{"formula": "tetragonal SrTiO3", "sg": "I4/mcm", "case": "Al on Ti's site next to a vacancy of O, charge +2, spin 1/2, on the O site with 4 Sr and 2 Ti at a mean 2.49 Å, about C1 symmetry, nucleus: Sr with 12 O at 2.65 to 2.91 Å, 2.79 Å from the atom with the most spin", "xc": "HSE06", "remark": "some of the distortion may be the host's own; the isotropic part lacks core polarization", "principal ⁸⁷Sr hyperfine value (smallest in size) [MHz]": 3.71, "principal ⁸⁷Sr hyperfine value (middle in size) [MHz]": 3.91, "principal ⁸⁷Sr hyperfine value (largest in size) [MHz]": 4.56}